Computed values

1. La2AsTe (R-3m): r2SCAN+SOC density of states within about 0.2 eV of the Fermi level 0.440 states/eV per atom, mean Fermi velocity 5.395 10⁵ m/s
2. PdNi4, (110) film, about 8 Å thick ({210} on the underlying cubic axes): r²SCAN density of states within about 0.2 eV of the Fermi level 1.211 states/eV per atom, spin polarisation near the Fermi level -73.21 %, largest spin moment on one atom 0.979 μB
3. Ta11W (010) surface (Cmmm), d_slab = 13.9 Å: HISS density of states within about 0.2 eV of the Fermi level 0.933 states/eV per atom
4. LaIrGe2, slab model of the (001) surface, thickness of about 9 Å, with substitution of the outermost Ir by Pt: BEEF-vdW density of states within about 0.2 eV of the Fermi level 0.486 states/eV per atom
5. Pd2Cu7 (11-20) surface (P-31m), d_slab = 9.0 Å: DFT-LDA density of states within about 0.2 eV of the Fermi level 0.343 states/eV per atom
6. Y4C2Te (11-20) surface (R-3m), d_slab = 9.2 Å: vdW-DF3-opt1 density of states within about 0.2 eV of the Fermi level 0.517 states/eV per atom
7. SrAgZn2In (100) surface (Imm2), d_slab = 8.6 Å: HSE density of states within about 0.2 eV of the Fermi level 0.427 states/eV per atom
8. LaAu (Pnma), (001) surface, 8.9 Å film: HSE density of states within about 0.2 eV of the Fermi level 0.799 states/eV per atom